In-Zn-O in the amorphous phase (In:Zn at. ratio 1:5), Zn atom (bonded to 3 O; to 4 O without the defect; 3.05 Å from the defect) at interstitial H (charge -1; as a hydroxyl; nearest metals Zn at 2.4 Å, Zn at 2.4 Å, Zn at 2.4 Å, Zn at 2.6 Å and Zn at 2.7 Å) by DFT-r2SCAN (remark: such values missed their lab check; a learned potential made the glass; metals trap two of the electrons, and in HSE06 such forms are almost never as stable as charge +1; includes a lasting rearrangement of the glass) -> C_Q(⁶⁷Zn) -17.5 MHz, quadrupolar asymmetry parameter η_Q 0.56
Ga-Zn-O in the amorphous phase (Ga:Zn at. ratio 1:5), Zn atom (bonded to 4 O; 2.73 Å from the defect) at an O vacancy (charge +2; the missing O was bonded to 1 Ga and 2 Zn; nearest metals Ga at 2.4 Å, Zn at 2.7 Å, Zn at 2.7 Å, Zn at 2.7 Å and Zn at 2.8 Å) by LAK on r2SCAN geometries (remark: such values missed their lab check; a learned potential made the glass) -> C_Q(⁶⁷Zn) -14.1 MHz
amorphous In-Ga-Zn-O (In:Ga:Zn = 1:3:6), Zn atom (bonded to 4 O; 3.76 Å from the defect) at an O vacancy holding one H (charge +1; as H on metal; the missing O was bonded to 2 Ga and 2 Zn; nearest metals Zn at 1.8 Å, Ga at 1.9 Å, Ga at 2.4 Å, Zn at 2.4 Å and Ga at 3.5 Å) by LAK on r2SCAN geometries (remark: such values missed their lab check; a learned potential made the glass) -> C_Q(⁶⁷Zn) -26.8 MHz
amorphous In-Ga-Zn oxide (In:Ga:Zn = 5:1:6), Zn atom (neighbours O at 1.97, 1.99 and 2.03 Å; H at 1.54 Å; nearest metal Zn at 2.97 Å; 1.54 Å from the defect) at an O vacancy with one H 2.6 Å away (charge -1; as H on metal; the missing O was bonded to 2 In and 2 Zn; the metals nearest to the vacant site are In at 1.6 Å, In at 1.9 Å, Zn at 2.6 Å, Zn at 2.7 Å and Zn at 2.9 Å) by HSE06 on r2SCAN geometries (remark: such values missed their lab check; a learned potential made the glass; it may ionize in a larger cell; metals trap two of the electrons, and in HSE06 such forms are almost never as stable as charge +1) -> C_Q(⁶⁷Zn) -26.4 MHz, quadrupolar asymmetry parameter η_Q 0.31
amorphous In-Ga-Zn oxide (In:Ga:Zn = 3:1:1), Zn atom (bonded to 5 O at 1.94 to 2.15 Å), defect-free, quenched sample 8 by DFT-r2SCAN (remark: such values missed their lab check; a learned potential made the glass) -> C_Q(⁶⁷Zn) 16.8 MHz, quadrupolar asymmetry parameter η_Q 0.55
amorphous InGaZnO4 quenched at 3 K/ps, Zn atom (with a share of the trapped electrons; neighbours O at 2.00, 2.05 and 2.08 Å; nearest metal Ga at 2.42 Å; 2.46 Å from the defect) at interstitial H (charge -1; as a hydroxyl; nearest metals Zn at 2.5 Å, In at 2.6 Å, In at 2.7 Å, In at 2.7 Å and In at 2.7 Å) by HSE06 on r2SCAN geometries (remark: such values missed their lab check; a learned potential made the glass; metals trap two of the electrons, and in HSE06 such forms are almost never as stable as charge +1; includes a lasting rearrangement of the glass) -> C_Q(⁶⁷Zn) 20.7 MHz, quadrupolar asymmetry parameter η_Q 0.60
In-Zn-O in the amorphous phase (In:Zn at. ratio 2:1), Zn atom (bonded to 4 O; 2.14 Å from the defect) at interstitial H (charge -1; as a hydroxyl; nearest metals Zn at 2.1 Å, Zn at 2.4 Å, In at 2.7 Å, In at 2.8 Å and In at 2.9 Å) by LAK on r2SCAN geometries (remark: such values missed their lab check; a learned potential made the glass; it may ionize in a larger cell; metals trap two of the electrons, and in HSE06 such forms are almost never as stable as charge +1) -> C_Q(⁶⁷Zn) 36.9 MHz
amorphous In-Ga-Zn-O (In:Ga:Zn = 1:1:4), Zn atom (bonded to 4 O; 3.63 Å from the defect) at interstitial H (charge -1; as a hydroxyl; nearest metals Zn at 2.5 Å, Zn at 2.5 Å, Zn at 2.5 Å, Zn at 2.8 Å and Ga at 3.2 Å) by DFT-r2SCAN (remark: such values missed their lab check; a learned potential made the glass; it may ionize in a larger cell; metals trap two of the electrons, and in HSE06 such forms are almost never as stable as charge +1; the sign means little, as η is near 1) -> C_Q(⁶⁷Zn) 13.6 MHz, quadrupolar asymmetry parameter η_Q 0.92
In-Zn-O in the amorphous phase (In:Zn at. ratio 1:3), Zn atom (bonded to 4 O; 2.95 Å from the defect) at interstitial H (charge -1; as a hydroxyl; nearest metals Zn at 2.5 Å, In at 2.5 Å, Zn at 2.6 Å, In at 2.7 Å and Zn at 2.7 Å) by HSE06 on r2SCAN geometries (remark: such values missed their lab check; a learned potential made the glass; it may ionize in a larger cell; metals trap two of the electrons, and in HSE06 such forms are almost never as stable as charge +1) -> C_Q(⁶⁷Zn) 27.9 MHz
In-Zn-O in the amorphous phase (In:Zn at. ratio 1:2), Zn atom (bonded to 4 O; 3.76 Å from the defect) at an O vacancy with one H 2.9 Å away (charge -1; as H on metal; the missing O was bonded to 4 Zn; the metals nearest to the vacant site are Zn at 1.5 Å, Zn at 1.6 Å, Zn at 1.8 Å, Zn at 2.3 Å and Zn at 3.2 Å) by HSE06 on r2SCAN geometries (remark: such values missed their lab check; a learned potential made the glass; it may ionize in a larger cell; metals trap two of the electrons, and in HSE06 such forms are almost never as stable as charge +1) -> C_Q(⁶⁷Zn) 13.6 MHz
In-Zn-O in the amorphous phase (In:Zn at. ratio 1:1), Zn atom (bonded to 4 O; 3.81 Å from the defect) at an O vacancy holding one H (charge +1; as H on metal; the missing O was bonded to 1 In and 3 Zn; nearest metals In at 1.8 Å, Zn at 2.1 Å, Zn at 2.3 Å, Zn at 3.1 Å and Zn at 3.3 Å) by LAK on r2SCAN geometries (remark: such values missed their lab check; a learned potential made the glass; includes a lasting rearrangement of the glass) -> C_Q(⁶⁷Zn) -13.7 MHz
amorphous In-Ga-Zn-O (In:Ga:Zn = 3:2:1), Zn atom (bonded to 5 O at 1.99 to 2.21 Å), defect-free, quenched sample 8 by HSE06 on r2SCAN geometries (remark: such values missed their lab check; a learned potential made the glass) -> C_Q(⁶⁷Zn) 10.7 MHz
Ga-Zn-O in the amorphous phase (Ga:Zn at. ratio 1:1), Zn atom (neighbours O at 1.92, 2.06 and 2.19 Å; H at 1.65 Å; nearest metal Ga at 2.68 Å; 1.65 Å from the defect) at an O vacancy with one H 2.8 Å away (charge -1; as H on metal; the missing O was bonded to 2 Ga and 1 Zn; the metals nearest to the vacant site are Ga at 1.5 Å, Zn at 1.9 Å, Ga at 2.1 Å, Zn at 3.3 Å and Ga at 3.4 Å) by DFT-r2SCAN (remark: such values missed their lab check; a learned potential made the glass; metals trap two of the electrons) -> C_Q(⁶⁷Zn) 41.3 MHz, quadrupolar asymmetry parameter η_Q 0.58
amorphous In-Ga-Zn-O (In:Ga:Zn = 5:1:3), Zn atom (bonded to 4 O; 3.01 Å from the defect) at an O vacancy holding one H (charge +1; as H on metal; the missing O was bonded to 3 In and 1 Zn; nearest metals Zn at 1.9 Å, In at 2.1 Å, In at 2.2 Å, In at 2.8 Å and Zn at 3.0 Å) by DFT-r2SCAN (remark: such values missed their lab check; a learned potential made the glass) -> C_Q(⁶⁷Zn) -26.5 MHz, quadrupolar asymmetry parameter η_Q 0.86
Ga-Zn-O in the amorphous phase (Ga:Zn at. ratio 1:2), Zn atom (bonded to 4 O at 1.92 to 1.96 Å), defect-free, quenched sample 3 by HSE06 on r2SCAN geometries (remark: such values missed their lab check; a learned potential made the glass) -> C_Q(⁶⁷Zn) 20.8 MHz
Ga-Zn-O in the amorphous phase (Ga:Zn at. ratio 5:1), Zn atom (bonded to 5 O; 2.81 Å from the defect) at an O vacancy holding two H (charge +2; as one H on metal and a hydroxyl; the missing O was bonded to 3 Ga; nearest metals Ga at 1.9 Å, Ga at 2.0 Å, Ga at 2.1 Å, Zn at 3.0 Å and Ga at 3.1 Å) by LAK on r2SCAN geometries (remark: such values missed their lab check; a learned potential made the glass) -> C_Q(⁶⁷Zn) -8.6 MHz